{"formula": "otherwise clean (110)-oriented AlAs surface", "case": "reaction C2H5* → C2H5(g) (desorption of a radical) at a surface Al atom, a neighbouring As bears nothing, 1.36 nm² cell", "xc": "rev-vdW-DF2//r²SCAN+rVV10", "remark": "not checked against measurements", "desorption energy [eV]": 1.36}
{"formula": "F-terminated m-ZrO2(-111) (18.0 F nm⁻²)", "case": "reaction Zr* + F* + CH4(g) → Zr(CH3)* + HF(g) at a top Zr atom (originally bonded to 6 F; already out on the surface, 6.4 Å from its lattice site), in a rebuilt form of the surface, 1.33 nm² cell", "xc": "HSE06-D3(BJ)//r²SCAN+rVV10", "remark": "not checked against measurements; includes a rearrangement of the surface; the surface has many rebuilt forms, and lower ones may exist; the surface is metastable, as it has a lower form", "reaction energy of ligand uptake [eV]": 2.52}
{"formula": "the reaction SiH3Cl* → SiH2Cl* + H* on Si-terminated tetragonal WSi2(112) precovered with 6.4 Br per nm²", "case": "1.24 nm² cell", "xc": "rev-vdW-DF2", "remark": "this method missed its lab check on clean surfaces' barriers; the layer has a lower arrangement that the search missed; the surface itself rearranges; the layer rearranges into a higher form than its reference, and a lower one may exist", "apparent activation energy relative to the gas-phase reactant [eV]": 0.89}
{"formula": "hexagonal TaSi2", "sg": "P6222, #180", "case": "vacancy-mediated La diffusion, on Si's site, paired with a vacancy of Si", "xc": "RPBE on r²SCAN geometries", "remark": "the same calculation in r2SCAN missed its lab check", "activation energy of diffusion at a fixed vacancy concentration [eV]": 0.05}
{"formula": "O_i near the Al2SiO5/GaN(0001) interface", "case": "1.3 Å into the GaN from interface 2, the N face, (000-1), of GaN against Al2SiO5, bonded to 4 Ga at charge +2, bonded to 3 Ga at charge -2", "xc": "hybrid DFT (HSE06)", "remark": "one site in one model; includes a wider rearrangement of the stack; the defect moves or rebonds away from this site; its depth differs with its charge; this method missed its lab check", "Fermi level position above the GaN VBM where the stable charge state changes between +2 and 0 [eV]": 1.41, "EC − Et (+2/0, GaN) [eV]": 1.80, "ε(+2/0) − E_VBM, a-Al2SiO5 [eV]": 2.36, "EC − Et (+2/0, a-Al2SiO5) [eV]": 3.35}
{"formula": "hexagonal TiB2", "sg": "P6/mmm, #191", "case": "Os_i diffusion", "xc": "optB86b-vdW on r²SCAN geometries", "remark": "not checked against measurements", "in-plane migration barrier, (001) plane [eV]": 1.04, "3D migration barrier [eV]": 2.13, "ΔE (true interstitial − most stable form, on a host atom's site) [eV]": 0.64, "activation energy for migration as a true interstitial, with no stop on a host atom's site [eV]": 0.40}
{"formula": "amorphous oxide with a metal composition of In:Ga:Zn = 3:1:1", "case": "In atom (bonded to 4 O; to 5 O without the defect; 2.43 Å from the defect) at an O vacancy (charge 0; the missing O was bonded to 4 In; nearest metals In at 1.8 Å, In at 2.1 Å, In at 2.4 Å, In at 2.6 Å and In at 3.8 Å)", "xc": "LAK on r²SCAN geometries", "remark": "such values missed their lab check, which had only other elements; a learned potential made the glass", "¹¹⁵In NMR quadrupolar coupling parameter C_Q [MHz]": -317}
{"formula": "amorphous In-Zn oxide (In:Zn = 1:2)", "case": "O atom (bonded to 1 In and 3 Zn at 1.96 to 2.13 Å), defect-free, quenched sample 7", "xc": "LAK on r²SCAN geometries", "remark": "such values missed their lab check; a learned potential made the glass", "¹⁷O quadrupole coupling C_Q (eQV_zz/h) [MHz]": 4.48}